r2SCAN+rVV10 gives La$_{3}$AsP$_{2}$ in #164 a formation energy per atom of -1.82 eV atom⁻¹.
r2SCAN+rVV10 predicts that the neutral O vacancy ($\mathrm{Vac_{O}}$) in alpha-V$_{2}$O$_{5}$ (at the O-rich extreme) has a formation energy E$_{f}$ of 2.06 eV.
r2SCAN meta-GGA gives Be$_{6}$TeS$_{5}$ in #156 a crystallographic density D$_{x}$ of 3.00 g/cm³, a formation energy with respect to competing phases of 82 meV atom⁻¹ and an E$_{coh}$ of 4.33 eV atom⁻¹.
revTPSS predicts that Ta7B2C6 in P-3m1 has a formation energy per atom of -0.71 eV atom⁻¹.
r2SCAN meta-GGA gives the Fe$_{3}$Al$_{3}$Si$_{2}$ (10$\bar{1}$) surface in #1 (remark: on the first side of (10−1), N next to Al, H to Fe) an E$_{a}$(NH$_{3}$* dissociation, r2SCAN) of 0.98 eV and a r2SCAN transition-state energy for NH$_{3}$ dissociation of -0.38 eV.
HSE06 hybrid DFT predicts that LiY$_{7}$Cu$_{16}$O$_{32}$ in #1 (remark: the magnetic order is undecided) has a maximum local magnetic moment of 0.77 μB and a magnetization of 0.08 T.
r2SCAN meta-GGA predicts that CaAl2Te2S2 in R-3m has a crystallographic density D$_{x}$ of 3.38 g/cm³, a formation energy with respect to competing phases of 9 meV atom⁻¹ and an E$_{coh}$ of 4.10 eV atom⁻¹.
r2SCAN meta-GGA gives Ba13Au14As14 in P-3 a shear modulus G of 31 GPa and a Young's modulus E of 78 GPa.
HSE06 hybrid DFT gives Mn7O8 in Fm-3m a volume per atom of 11.2 Å³ per atom.
r2SCAN meta-GGA gives Mg$_{11}$V$_{10}$O$_{21}$ in #164 a crystallographic density D$_{x}$ of 4.60 g/cm³, a formation energy with respect to competing phases of 22 meV atom⁻¹ and an E$_{coh}$ of 5.59 eV atom⁻¹.
r2SCAN meta-GGA predicts that TaNi$_{13}$Pd$_{2}$Al$_{4}$ in #84 has a bulk modulus of 208 GPa.
HSEsol gives Mg$_{12}$Cd$_{5}$GaSe$_{6}$S$_{12}$ in #8 a crystallographic density D$_{x}$ of 3.42 g/cm³.